Calculated properties

| crystal | space group | case | functional | calculated band gap [eV] |
|---|---|---|---|---|
| AgCu₅ | Cmmm, No. 65 | (010) facet, 5.5 Å slab | HISS | 0.00 |
| BrClCsKO₈ | R3m, No. 160 | - | PBEsol | 3.30 |
| AlCl3 | R-3 | - | HSE06+D3 | 6.97 |
| Ag₂Br₂Cl₃Cs₃ | I4/mmm, No. 139 | - | HSEsol | 2.87 |